First-principles data

* tetragonal CePt2Si2(112) slab in P4/nmm, tetragonal: DFT (r2SCAN) γ_surf 1.35 J/m2
* LuWO4 in P2/c: r2SCAN+U largest atomic magnetic moment 0.40 μB, saturation magnetisation μ_0M_s 0.00 T, energetic preference for ferromagnetism over the lowest-lying alternative ordering -2 meV per magnetic atom
* orthorhombic NaHoHf2O6 in Imm2, orthorhombic: r2SCAN+rVV10 volumetric mass density 8.45 g/cm3, energy above the convex hull of competing phases 56 meV per atom
* Ca5MnO6 in C2/m: hybrid DFT (HSE06) volume per atom 13.3 Å3/atom
* cubic Sc3PbC in Pm-3m, cubic: DFT (r2SCAN) formation energy per atom -0.81 eV atom⁻¹
* monoclinic Pd5B(10-2) slab in P2_1/c, monoclinic: RPBE γ_surf 1.20 J/m2
* monoclinic Zn15SnSi16As16P16 in C2, monoclinic, non-spin-polarized: r2SCANh computed energy gap 0.63 eV
* monoclinic NaCrO(AsO4) in C2/c, monoclinic: DFT (r2SCAN) largest atomic magnetic moment 1.71 μB, saturation magnetisation μ_0M_s 0.26 T, unsigned degree of spin polarisation at E_F 100 %, energetic preference for ferromagnetism over the lowest-lying alternative ordering 3 meV per magnetic atom